DFT results

* regular-density glassy SiO2 (structure created by bond switching), one Cl2 molecule, lowest-energy interstitial site of one cell, centre 3.42 Å from the nearest pristine host atom, shortest contact with the host Cl···O 3.04 Å, static configuration: r²SCAN+rVV10 (remark: the glass is a bond-switching model) net Bader charge on the molecule 0.00 e, bond length of the molecule 1.987 angstrom, displacement of the most displaced atom of the amorphous host 0.04 angstrom, glass strain energy 0.00 eV
* vitreous Si4O5N2, one NH3 molecule, at one cell's bottleneck, in a ring of 7 Si, 3 N and 4 O atoms, centred 1.95 Å from the nearest atom of the undisturbed glass, closest contact H to O 2.32 Å, at the transition state: r²SCAN+rVV10 (remark: a learned potential made the glass) net Bader charge on the molecule 0.01 e, maximum intramolecular bond length d_max 1.018 angstrom, displacement of the most displaced atom of the amorphous host 0.75 angstrom, glass strain energy 0.75 eV
* vitreous GeO2, one triplet O2 molecule, site of lowest insertion energy in one supercell, nearest atom of the unperturbed glass 3.15 Å from its center, tightest contact O–O 3.05 Å, thermal motion neglected: r²SCAN+rVV10 (remark: a learned potential made the glass; the search can miss sites where the gas takes an electron or reacts) net Bader charge on the molecule -0.01 e, fraction of the gas-phase spin moment remaining localized on the molecule 0.99, bond length of the molecule 1.224 angstrom, displacement of the most displaced atom of the amorphous host 0.05 angstrom, glass strain energy 0.00 eV
* amorphous Nb2O5, one triplet O2 molecule, at one cell's bottleneck, in a ring of 6 Nb and 6 O atoms, centred 2.33 Å from the nearest atom of the undisturbed glass, closest contact O to O 2.57 Å, at the transition state: r²SCAN+rVV10 (remark: a learned potential made the glass; bonds of the glass change; the search can miss sites where the gas takes an electron or reacts) net Bader charge on the molecule -0.05 e, fraction of the gas-phase spin moment remaining localized on the molecule 0.98, bond length of the molecule 1.229 angstrom, displacement of the most displaced atom of the amorphous host 0.74 angstrom, glass strain energy 0.23 eV
* vitreous GeSe2, one CH4 molecule, lowest-energy interstitial site of one cell, centre 3.27 Å from the nearest pristine host atom, shortest contact with the host H···Se 2.88 Å, static configuration: r²SCAN+rVV10 (remark: a learned potential made the glass) net Bader charge on the molecule -0.05 e, maximum intramolecular bond length d_max 1.093 angstrom, displacement of the most displaced atom of the amorphous host 0.16 angstrom, glass strain energy 0.04 eV
* amorphous Y2O3, one N2 molecule, at one cell's bottleneck, in a ring of 4 Y and 4 O atoms, centred 1.6 Å from the nearest atom of the undisturbed glass, closest contact N to O 2.19 Å, at the transition state: r²SCAN+rVV10 (remark: a learned potential made the glass; bonds of the glass change; the gas is partly an ion, which semilocal DFT favours; a lower path may be missing) net Bader charge on the molecule -0.34 e, bond length of the molecule 1.140 angstrom, displacement of the most displaced atom of the amorphous host 0.95 angstrom, glass strain energy 1.29 eV
* a-SiO_x with x = 1.75 (simulation cell: Si40O70), one NH3 molecule, lowest-energy interstitial site of one cell, centre 2.69 Å from the nearest pristine host atom, shortest contact with the host N···Si 2.46 Å, static configuration: r²SCAN+rVV10 (remark: the glass is a bond-switching model) net Bader charge on the molecule 0.08 e, maximum intramolecular bond length d_max 1.022 angstrom, displacement of the most displaced atom of the amorphous host 0.16 angstrom, glass strain energy 0.24 eV
* amorphous SiOₓ with x = 1.5 (modelled as Si44O66), one N2 molecule, at one cell's bottleneck, in a ring of 6 Si and 6 O atoms, centred 2.18 Å from the nearest atom of the undisturbed glass, closest contact N to O 2.58 Å, at the transition state: r²SCAN+rVV10 (remark: the glass is a bond-switching model) net Bader charge on the molecule -0.02 e, bond length of the molecule 1.112 angstrom, displacement of the most displaced atom of the amorphous host 0.37 angstrom, glass strain energy 0.23 eV